{"formula": "Al(CH3)3* dissociation to Al(CH3)2* and CH3* on Al–Co-terminated CoAl(110) with an adlayer of 14.3 Al atoms nm⁻²", "case": "simulation cell of 0.91 nm² in the surface plane", "xc": "rev-vdW-DF2", "remark": "this method missed its lab check on clean surfaces' barriers; an adsorbed state may be short-lived; no saddle, as the path falls straight to the products; DFT didn't follow the whole path; the top lies below the separated reactants or products", "energy of the proposed path's top above the separately adsorbed products [eV]": 0.24}
{"formula": "elementary step *O3 → *O2 + *O on Rh(211) in the presence of 1.7 adsorbed MeCp per nm²", "case": "simulation cell of 1.78 nm² in the surface plane", "xc": "optB88-vdW//rev-vdW-DF2", "remark": "the same calculation in rev-vdW-DF2 missed its lab check on clean surfaces' barriers; the layer rearranges into a lower form than its reference; it may split as it lands; the layer has a lower arrangement that the search missed; no saddle was found on the path", "energy of the proposed path's top above the separately adsorbed products [eV]": 2.80}
{"formula": "SiH2Cl2* → SiHCl2* + H* on Br-precovered, Si-terminated TaSi2(10-12) (7.9 Br/nm²)", "case": "simulation cell of 1.53 nm² in the surface plane", "xc": "RPBE//rev-vdW-DF2", "remark": "the surface itself rearranges; the layer rearranges into a higher form than its reference, and a lower one may exist; the layer has a lower arrangement that the search missed; may include a further rebuilding of the surface; the barrier may be far too high, as the top wasn't joined to the reactant; no saddle, as the path falls straight to the products", "energy of the proposed path's top above the separately adsorbed products [eV]": 1.21}